Calculated properties

- Ti6ZnAl in No. 200: PBEsol+DMFT largest long-lived d-shell local moment in the paramagnetic state 0.224 μ_B, largest instantaneous d-shell moment m_inst 1.688 μ_B, m*/m_band 1.240
- MnReIr10 in No. 12: PBEsol+DMFT largest long-lived d-shell local moment in the paramagnetic state 2.566 μ_B, largest instantaneous d-shell moment m_inst 3.060 μ_B
- Ru2RhAl3 in P4/mmm: PBEsol+DMFT largest long-lived d-shell local moment in the paramagnetic state 0.114 μ_B, largest instantaneous d-shell moment m_inst 1.383 μ_B, m*/m_band 1.166
- Nb2CSb in No. 194, cell parameters taken from Hf2CSb: PBEsol+DMFT largest long-lived d-shell local moment in the paramagnetic state 0.141 μ_B, largest instantaneous d-shell moment m_inst 1.709 μ_B, m*/m_band 1.092
- W2MoSi in No. 40: PBEsol+DMFT largest long-lived d-shell local moment in the paramagnetic state 0.084 μ_B, largest instantaneous d-shell moment m_inst 1.717 μ_B, m*/m_band 1.031
- MoRh in No. 166: PBEsol+DMFT largest long-lived d-shell local moment in the paramagnetic state 0.069 μ_B, largest instantaneous d-shell moment m_inst 1.784 μ_B, m*/m_band 1.148
- Y3NiZn2Al3 in No. 189: PBEsol+DMFT largest long-lived d-shell local moment in the paramagnetic state 0.014 μ_B, largest instantaneous d-shell moment m_inst 0.998 μ_B, m*/m_band 1.021
- Ba2LaFeO6 in No. 225: PBEsol+DMFT (remark: not the ground state) largest long-lived d-shell local moment in the paramagnetic state 2.935 μ_B, largest instantaneous d-shell moment m_inst 3.191 μ_B
- Co3PtN in No. 221, biaxially strained by -2% in the (001) plane: PBEsol+DMFT largest long-lived d-shell local moment in the paramagnetic state 0.882 μ_B, largest instantaneous d-shell moment m_inst 1.639 μ_B, m*/m_band 2.305
- MgTi4InN2 in P-6m2: PBEsol+DMFT largest long-lived d-shell local moment in the paramagnetic state 0.143 μ_B, largest instantaneous d-shell moment m_inst 1.587 μ_B, m*/m_band 1.213
- ScCo3Al4 in No. 229: PBEsol+DMFT largest long-lived d-shell local moment in the paramagnetic state 0.310 μ_B, largest instantaneous d-shell moment m_inst 1.420 μ_B, m*/m_band 1.421
- ZrTiTa2Si2 in No. 99: PBEsol+DMFT largest long-lived d-shell local moment in the paramagnetic state 0.108 μ_B, largest instantaneous d-shell moment m_inst 1.621 μ_B, m*/m_band 1.067
- Ni3PdIn4 in No. 229: PBEsol+DMFT largest long-lived d-shell local moment in the paramagnetic state 0.055 μ_B, largest instantaneous d-shell moment m_inst 0.931 μ_B, m*/m_band 1.227
- Ni2In3 in No. 164, +1.6% [11-20] uniaxial strain: PBEsol+DMFT largest long-lived d-shell local moment in the paramagnetic state 0.035 μ_B, largest instantaneous d-shell moment m_inst 0.955 μ_B, m*/m_band 1.218
- Hf2MoRu in No. 123: PBEsol+DMFT largest long-lived d-shell local moment in the paramagnetic state 0.209 μ_B, largest instantaneous d-shell moment m_inst 1.776 μ_B, m*/m_band 1.110
- Y2RuNi in No. 123: PBEsol+DMFT largest long-lived d-shell local moment in the paramagnetic state 0.070 μ_B, largest instantaneous d-shell moment m_inst 1.445 μ_B, m*/m_band 1.217
- Pd3In in No. 71: PBEsol+DMFT largest long-lived d-shell local moment in the paramagnetic state 0.017 μ_B, largest instantaneous d-shell moment m_inst 0.684 μ_B, m*/m_band 1.041
- GdFe2Si2 in No. 139: PBEsol+DMFT largest long-lived d-shell local moment in the paramagnetic state 0.345 μ_B, largest instantaneous d-shell moment m_inst 1.714 μ_B, m*/m_band 1.406
- FeCo5Te6 in No. 148: PBEsol+DMFT largest long-lived d-shell local moment in the paramagnetic state 0.693 μ_B, largest instantaneous d-shell moment m_inst 1.798 μ_B, m*/m_band 1.673
- CrAs2 in No. 12, +4.5% [001] uniaxial strain: PBEsol+DMFT largest long-lived d-shell local moment in the paramagnetic state 0.396 μ_B, largest instantaneous d-shell moment m_inst 2.014 μ_B, m*/m_band 1.373
- Fe6ZnSi in No. 123, cell parameters taken from Fe6SnSi: PBEsol+DMFT largest long-lived d-shell local moment in the paramagnetic state 2.345 μ_B, largest instantaneous d-shell moment m_inst 2.613 μ_B
- TaNb2VN4 in No. 25: PBEsol+DMFT largest long-lived d-shell local moment in the paramagnetic state 0.058 μ_B, largest instantaneous d-shell moment m_inst 1.675 μ_B, m*/m_band 1.132
- marcasite-type RuSb2: PBEsol+DMFT largest long-lived d-shell local moment in the paramagnetic state 0.040 μ_B, largest instantaneous d-shell moment m_inst 1.408 μ_B
- Ba4ZnCuO6 in No. 12: PBEsol+DMFT largest long-lived d-shell local moment in the paramagnetic state 0.776 μ_B, largest instantaneous d-shell moment m_inst 0.916 μ_B